compound	system	functional	remark	electric quadrupole coupling constant C_Q of the ²H nucleus [MHz]	η (EFG)
amorphous InGaZnO4	H atom (neighbours In at 1.83 Å (which has 5 O), Zn at 2.02 Å (4 O), In at 2.17 Å (4 O); nearest O at 2.31 and 2.62 Å) at interstitial H (charge -1; as H on metal; nearest metals In at 1.8 Å, Zn at 2.0 Å, In at 2.2 Å, In at 2.7 Å and Zn at 2.8 Å)	LAK on r2SCAN geometries	such values missed their lab check, which had only other elements; a learned potential made the glass; usually not the lowest form at this charge	0.052	0.28